[PBEsol + harmonic transition-state theory on rescaled r2SCAN geometries and vibrations] TaN (P-62m, No. 189), interstitial O (O(i)) diffusion, O pushing N off its site, fastest direction lying in (001), partial pressures of H2O and H2 both 1 bar, treated as dilute with compound formation neglected (remark: not checked against measurements; a lower path may have been missed): common logarithm of the permeability coefficient in atoms per metre per second at 100 °C = -47.0, common logarithm of the permeability coefficient in atoms per metre per second at 400 °C = -16.6, common logarithm of the permeability coefficient in atoms per metre per second at 800 °C = -2.4